{"formula": "YRu3Ga2", "sg": "P6/mmm", "xc": "r2SCAN + SOC", "magnetic anisotropy constant [MJ/m³]": 2.17, "magnetic anisotropy energy [meV per magnetic atom]": 0.46, "magnetic anisotropy field [T]": 20, "magnetic hardness parameter": 5.98, "bound on the energy product [kJ/m³]": 15}
{"formula": "VRhPt", "sg": "C2/m", "xc": "r2SCAN + SOC", "magnetic anisotropy constant [MJ/m³]": 0.67, "magnetic anisotropy energy [meV per magnetic atom]": 0.18}
{"formula": "MnSi2O5", "sg": "C2/c", "xc": "r2SCAN + SOC", "magnetic anisotropy constant [MJ/m³]": 0.046, "magnetic anisotropy energy [meV per magnetic atom]": 0.022}
{"formula": "FeAgZn4", "sg": "P4/mmm", "xc": "r2SCAN + SOC", "magnetic anisotropy constant [MJ/m³]": 0.062, "magnetic anisotropy energy [meV per magnetic atom]": 0.033, "magnetic anisotropy field [T]": 0.42, "magnetic hardness parameter": 0.75, "bound on the energy product [kJ/m³]": 27}
{"formula": "CuMnS2", "sg": "I-42d", "xc": "r2SCAN + SOC", "magnetic anisotropy constant [MJ/m³]": -0.0041, "magnetic anisotropy energy [meV per magnetic atom]": -0.0019}
{"formula": "MnCo2GaC", "sg": "P4/mmm", "xc": "r2SCAN + SOC", "magnetic anisotropy constant [MJ/m³]": 0.12, "magnetic anisotropy energy [meV per magnetic atom]": 0.014}
{"formula": "CrMn5", "sg": "Cmmm", "xc": "r2SCAN + SOC", "magnetic anisotropy constant [MJ/m³]": 0.094, "magnetic anisotropy energy [meV per magnetic atom]": 0.0087}
{"formula": "MnFe2Ga3", "sg": "Cmmm", "xc": "r2SCAN + SOC", "magnetic anisotropy constant [MJ/m³]": 0.024, "magnetic anisotropy energy [meV per magnetic atom]": 0.0039}
{"formula": "FePdAgAu", "sg": "P4mm", "xc": "r2SCAN + SOC", "magnetic anisotropy constant [MJ/m³]": -1.20, "magnetic anisotropy energy [meV per magnetic atom]": -0.46}
{"formula": "Sc2CoCu", "sg": "P4/mmm", "xc": "r2SCAN + SOC", "magnetic anisotropy constant [MJ/m³]": -0.097, "magnetic anisotropy energy [meV per magnetic atom]": -0.040}
{"formula": "Cr2PdPt9", "sg": "P4/mmm", "xc": "r2SCAN + SOC", "magnetic anisotropy constant [MJ/m³]": -0.25, "magnetic anisotropy energy [meV per magnetic atom]": -0.14}
{"formula": "Mn2CoSi", "sg": "Pmmm", "xc": "r2SCAN + SOC", "magnetic anisotropy constant [MJ/m³]": 0.31, "magnetic anisotropy energy [meV per magnetic atom]": 0.031, "magnetic anisotropy field [T]": 1.5, "magnetic hardness parameter": 1.18, "bound on the energy product [kJ/m³]": 56}
{"formula": "Rh2MnAl", "sg": "P4/mmm", "xc": "r2SCAN + SOC", "magnetic anisotropy constant [MJ/m³]": 0.15, "magnetic anisotropy energy [meV per magnetic atom]": 0.051}
{"formula": "CrCoNi6", "sg": "Amm2", "xc": "r2SCAN + SOC", "magnetic anisotropy constant [MJ/m³]": 0.17, "magnetic anisotropy energy [meV per magnetic atom]": 0.013, "magnetic anisotropy field [T]": 1.5, "magnetic hardness parameter": 1.63, "bound on the energy product [kJ/m³]": 16}
{"formula": "MnTi5S10", "sg": "P-3m1", "xc": "r2SCAN + SOC", "magnetic anisotropy constant [MJ/m³]": -0.16, "magnetic anisotropy energy [meV per magnetic atom]": -0.30}
{"formula": "MnB4", "sg": "Pnnm", "xc": "r2SCAN + SOC", "magnetic anisotropy constant [MJ/m³]": 0.021, "magnetic anisotropy energy [meV per magnetic atom]": 0.0047}
{"formula": "RbBa2V2F11", "sg": "I4/mmm", "xc": "r2SCAN + SOC", "magnetic anisotropy constant [MJ/m³]": -0.25, "magnetic anisotropy energy [meV per magnetic atom]": -0.21}
{"formula": "Cs2AgFeCl6", "sg": "Fm-3m", "xc": "r2SCAN + SOC", "magnetic anisotropy constant [MJ/m³]": -0.029, "magnetic anisotropy energy [meV per magnetic atom]": -0.048}
{"formula": "MnFe2Zn", "sg": "P4/mmm", "xc": "r2SCAN + SOC", "magnetic anisotropy constant [MJ/m³]": -0.82, "magnetic anisotropy energy [meV per magnetic atom]": -0.088}
{"formula": "BiCrTeO6", "sg": "P-31c", "xc": "r2SCAN + SOC", "magnetic anisotropy constant [MJ/m³]": -0.031, "magnetic anisotropy energy [meV per magnetic atom]": -0.023}
{"formula": "Y2VZnN", "sg": "P4/mmm", "xc": "r2SCAN + SOC", "magnetic anisotropy constant [MJ/m³]": 0.070, "magnetic anisotropy energy [meV per magnetic atom]": 0.041, "magnetic anisotropy field [T]": 0.62, "magnetic hardness parameter": 1.04, "bound on the energy product [kJ/m³]": 16}
{"formula": "Sc4CoPd3", "sg": "P4/mmm", "xc": "r2SCAN + SOC", "magnetic anisotropy constant [MJ/m³]": 0.00, "magnetic anisotropy energy [meV per magnetic atom]": 0.00}
{"formula": "Cr2RhIr", "sg": "Cmmm", "xc": "r2SCAN + SOC", "magnetic anisotropy constant [MJ/m³]": 3.14, "magnetic anisotropy energy [meV per magnetic atom]": 0.53}
{"formula": "ScCo4Al3", "sg": "P4/mmm", "xc": "r2SCAN + SOC", "magnetic anisotropy constant [MJ/m³]": 0.12, "magnetic anisotropy energy [meV per magnetic atom]": 0.019}
{"formula": "V2Ni3Pd", "sg": "Pmm2", "xc": "r2SCAN + SOC", "magnetic anisotropy constant [MJ/m³]": 0.0024, "magnetic anisotropy energy [meV per magnetic atom]": 0.0011}
{"formula": "NbMnCo2", "sg": "P4/mmm", "xc": "r2SCAN + SOC", "magnetic anisotropy constant [MJ/m³]": 0.25, "magnetic anisotropy energy [meV per magnetic atom]": 0.027, "magnetic anisotropy field [T]": 0.48, "magnetic hardness parameter": 0.43, "bound on the energy product [kJ/m³]": 310}
{"formula": "CdI2-type TiCl2", "sg": "P-3m1", "xc": "r2SCAN + SOC", "magnetic anisotropy constant [MJ/m³]": 0.046, "magnetic anisotropy energy [meV per magnetic atom]": 0.020}
{"formula": "GaTiV2O6", "sg": "R3", "xc": "r2SCAN + SOC", "magnetic anisotropy constant [MJ/m³]": -0.25, "magnetic anisotropy energy [meV per magnetic atom]": -0.080}
{"formula": "La4Mg3Co", "sg": "P4/mmm", "xc": "r2SCAN + SOC", "magnetic anisotropy constant [MJ/m³]": 0.045, "magnetic anisotropy energy [meV per magnetic atom]": 0.065}
{"formula": "HfFe4Si2", "sg": "Pnnm", "xc": "r2SCAN + SOC", "magnetic anisotropy constant [MJ/m³]": 0.15, "magnetic anisotropy energy [meV per magnetic atom]": 0.021}
{"formula": "TaVPd4", "sg": "Pmmm", "xc": "r2SCAN + SOC", "magnetic anisotropy constant [MJ/m³]": 0.23, "magnetic anisotropy energy [meV per magnetic atom]": 0.13}
{"formula": "Sc2Co7", "sg": "C2/m", "xc": "r2SCAN + SOC", "magnetic anisotropy constant [MJ/m³]": 0.97, "magnetic anisotropy energy [meV per magnetic atom]": 0.10, "magnetic anisotropy field [T]": 2.3, "magnetic hardness parameter": 1.06, "bound on the energy product [kJ/m³]": 217}